Calculated properties

Formula; Space group; System; Method; Calculated E_LUMO − E_HOMO [eV]
SnSi3C4; P3m1; N substituting for C (site 3 of 4), 25% N; PBEsol; 0.000